Calculated properties

Calculations on Al(C2H5)2(dmap) adsorbed on Al-terminated Ni2Al3(10-11) (dmap: 1-dimethylamino-2-propoxide) with rev-vdW-DF2 yield a d_min(Al_ads-Al_surf) of 2.77 angstrom, a shortest O–Al bond length between adsorbate and surface of 1.87 angstrom, a shortest N–Al bond length between adsorbate and surface of 2.27 angstrom, a r(Al–C) within the adsorbate of 2.01 angstrom, a maximum C-C bond length within the adsorbate of 1.54 angstrom and a r(Al–O) within the adsorbate of 1.92 angstrom.
With rev-vdW-DF2, we obtain for Al(CH₃) adsorbed on Al/Cu-terminated η2-CuAl (001) (b < c < a axis convention) a d_min(Al_ads-Al_surf) of 2.65 angstrom, a shortest Al–Cu bond length between adsorbate and surface of 2.74 angstrom, a r(Al–C) within the adsorbate of 1.99 angstrom and a r(C–H) within the adsorbate of 1.10 angstrom.
Calculations on AlI3 adsorbed on Al/Sc-terminated Al3Sc(111) precovered with 2.5 acac per nm² (2.03 nm² cell, acac: acetylacetonate) with rev-vdW-DF2 (remark: the layer rearranges into a higher form than its reference, and a lower one may exist; an adsorbed state may be short-lived) yield a d_min(Al_ads-Al_surf) of 2.62 angstrom, a shortest I–Sc bond length between adsorbate and surface of 3.07 angstrom and a maximum Al–I bond distance in the adsorbate of 2.84 angstrom.
Calculations on Al(CH3CH(CH2)CH3)Cl adsorbed on Al-terminated NiAl(100) with rev-vdW-DF2 yield a d_min(Al_ads-Al_surf) of 2.61 angstrom, a shortest Cl–Al bond length between adsorbate and surface of 2.32 angstrom, a r(Al–C) within the adsorbate of 1.99 angstrom, a maximum C-C bond length within the adsorbate of 1.54 angstrom and a r(Al–Cl) within the adsorbate of 2.42 angstrom.